Calculated properties

Crystal	Case	Theory	Remark	Result
otherwise H-covered Si(001)-2×1, with its top two layers of Ge	reaction Cl* + H* → HCl(g) (recombinative desorption) at the two atoms of one dimer (Ge-Cl and Ge-H), 2.36 nm² supercell	r2SCAN+rVV10	not checked against measurements	net reaction energy to the desorbed, separated products 2.13 eV; reaction energy to the adsorbed products, before desorption 1.81 eV; energy cost of desorbing the gaseous product from the surface 0.32 eV
nitrided SiO2 layer on the basal faces of 4H-SiC	C atom (bonded to 4 Si at 1.85 to 2.00 Å; 2.0 Å from the defect's centre; 1.3 Å into the 4H-SiC from the interface at the Si face (0001) of 4H-SiC) at a Si dangling bond (backed by three C) (charge -1; 0.5 Å into the 4H-SiC from the interface at the Si face (0001) of 4H-SiC) in a stack	HSE06 ΔSCF	atoms' shifts narrowly missed their lab check; one small model of the interface	C 1s CLS vs. the same atom with the defect absent -0.99 eV